Within HSE06, rhombohedral AlScLuYO₆ (space group R3, No. 146) is found to have a calculated band-gap energy of 6.34 eV. The (100) facet of orthorhombic hafnium germanate (HfGeO₄) (space group Cmmm, No. 65) (9.7-Å-thick slab) was studied in PBEsol, where its IP equals 7.70 eV. A neutral O vacancy (next to 2 W) in tetragonal WO3 (space group P4/ncc) (32-atom cell) was studied in r2SCAN (remark: doubtful: the cell, or its vacuum, may be too small for this result), where its average outward relaxation of the first-neighbor shell around the defect equals 0.038 angstrom and its maximum change in position of a host atom equals 0.195 angstrom. Within PET-OMat-S (machine-learned potential), monoclinic ordered Hf₀.₂₅Zr₀.₂₅Ti₀.₅Si (space group Pm, No. 6) is found to have a shear modulus (VRH average) of 90.43 GPa and a Young's modulus E in the Hill approximation of 224.6 GPa. The (010) facet of orthorhombic SnCa (space group Cmcm, No. 63) (5.7-Å-thick slab) was studied in LDA, where its density of states N(E) averaged over approximately E_F ± 0.2 eV equals 0.442 states/eV per atom. Neutral Mo on the Zr site (Mo(Zr)) in Mo₂Zr Laves phase (24 atoms/cell) was studied in rSCAN, where its density of states N(E) averaged over approximately E_F ± 0.4 eV equals 0.623 states/eV per atom. Within LDA, the (010) facet of orthorhombic NbTa₂CN₂ (space group Amm2, No. 38) (18.2-Å-thick slab) is found to have an E_vac − E_F of 4.69 eV. Within r²SCAN+SOC, orthorhombic NbHfN₂ (space group Pmma, No. 51) is found to have a density of states N(E) averaged over approximately E_F ± 0.4 eV of 0.391 states/eV per atom.